We ran r²SCAN+U on a (0001)-oriented FeKMn2O6 surface (space group #162) and found that its VBM depth below vacuum is 3.72 eV.